We ran GFN1-xTB (tight binding) on β-silicon nitride (-0.75% biaxial strain in the (0001) plane) and found that its energy difference ΔE with respect to the unstrained lattice is 1.635 meV per atom and its average in-plane normal stress (+ tensile, − compressive) is -3.111 GPa.